Calculated properties

Co₄FeTa (F4̄3m) by r²SCAN → cell parameter a 6.621 Å
Ba2MgBi2 (C2/c), Na substituting for Mg, 1 in 6 by r²SCAN → cell parameter a 10.43 Å, lattice constant b 14.65 Å, unit-cell edge length c 7.239 Å, mean distance between the dopant and its 4 nearest neighbours 3.074 Å, per-atom volume change ΔV/V0 0.517 %
RaSrHfSnO6 (F-43m), Ba substituting for Ra, 1 in 4 by r²SCAN → cell parameter a 8.270 Å, mean distance between the dopant and its 12 nearest neighbours 2.905 Å, per-atom volume change ΔV/V0 -0.455 %
AlZnNO (Pmc2₁) by r²SCAN → cell parameter a 3.146 Å, lattice constant b 5.514 Å, unit-cell edge length c 5.085 Å